First-principles data

At the r²SCAN level, Sc on Hf's site next to W on Hf's site in monoclinic HfO2 [P21/c] (charge +1, atom: Sc with 7 O at 2.04 to 2.30 Å, part of the defect) shows a ground-state q_Bader(Sc) of 2.12 e. At the r²SCAN level, a substitutional scandium impurity in Ag [Fm-3m, no. 225] shows a QTAIM atomic charge q(Sc) of 1.62 e, an atomic magnetic moment of scandium of 0 μB, a relaxation volume of 3.2 Å³ and a d_min(Sc-Ag) of 2.92 Å. According to r²SCAN, the scandium–indium complex (Sc_Ga–In_Ga) in wurtzite GaN [P63mc, no. 186] (charge 0, atom: Sc with 4 N at 2.05 to 2.07 Å, part of the defect) has a ground-state q_Bader(Sc) of 1.87 e.